DFT results

Task: estimate the r2SCAN+rVV10 result for LiNi9Pd2 [#164].
Answer: formation energy from the elements 0.04 eV per atom

Q: What does r2SCAN+rVV10 give for Ge7Si4Sn [#156]?
A: The formation energy from the elements is 0.07 eV per atom.

Task: estimate the PET-OMAD-S (machine-learned potential) result for HgS2Zn [#122].
Answer: formation energy from the elements -0.50 eV per atom

Q: What does PET-MAD-S 1.6 (machine-learned potential) give for Cd4PbS5 [#139]?
A: The formation energy from the elements is -0.71 eV per atom.

Task: estimate the HSE06 result for CsKO2Pd [#12].
Answer: formation energy from the elements -0.97 eV per atom

Q: What does GGA-PBEsol give for Hg2Rb2SnTe4 [#12]?
A: The formation energy from the elements is -0.51 eV per atom.

Q: What does HSE06 give for BaCaPbBi [Pmmm]?
A: The formation energy from the elements is -0.68 eV per atom.

Task: estimate the PET-OMat-S (machine-learned potential) result for WPtNi2 [I-4m2].
Answer: formation energy from the elements -0.19 eV per atom

Task: estimate the RPA@r2SCAN result for AlAuHf [#216].
Answer: formation energy from the elements -0.49 eV per atom

Q: What does WC give for NbPt2 [#71]?
A: The formation energy from the elements is -0.73 eV per atom.

Q: What does SevenNet-0 (machine-learned potential) give for LaAu2InO4 [P-3m1]?
A: The formation energy from the elements is -1.56 eV per atom.

Q: What does r²SCAN give for CdPb4Se2Te3 [#160]?
A: The formation energy from the elements is -0.55 eV per atom.

Task: estimate the rVV10 result for NaH2I [P21/m].
Answer: formation energy from the elements -0.76 eV per atom

Q: What does PET-OMat-S+D3(BJ) (machine-learned potential) give for AgLiTe [#67] (remark: doubtful: it relaxed to a cell whose proportions differ from the given one's by over 8%)?
A: The formation energy from the elements is -0.43 eV per atom.

Q: What does rSCAN give for C2NaPtRb [#156]?
A: The formation energy from the elements is -0.11 eV per atom.

Q: What does RPA@r2SCAN give for BrHIY [#160] (remark: doubtful: it includes the strain energy of another functional's geometry)?
A: The formation energy from the elements is -1.66 eV per atom.

Q: What does r²SCAN give for Ca2OTe [#122]?
A: The formation energy from the elements is -2.38 eV per atom.

Task: estimate the r²SCAN result for AsBi3Mg2Sn4 [#8].
Answer: formation energy from the elements 0.02 eV per atom

Task: estimate the HSE06 result for Ga3La2Mg [#123].
Answer: formation energy from the elements -0.48 eV per atom

Task: estimate the r²SCAN result for Pd3In2S2 [R-3m].
Answer: formation energy from the elements -0.56 eV per atom

Task: estimate the r2SCAN+rVV10 result for Be3Se5Zn2 [#160].
Answer: formation energy from the elements -0.86 eV per atom

Q: What does GGA-PBEsol give for Cu6SbY [#123]?
A: The formation energy from the elements is 0.09 eV per atom.

Q: What does GGA-PBEsol give for CoMg4 [#87]?
A: The formation energy from the elements is 0.07 eV per atom.

Task: estimate the r²SCAN result for CuSb [#194].
Answer: formation energy from the elements 0.04 eV per atom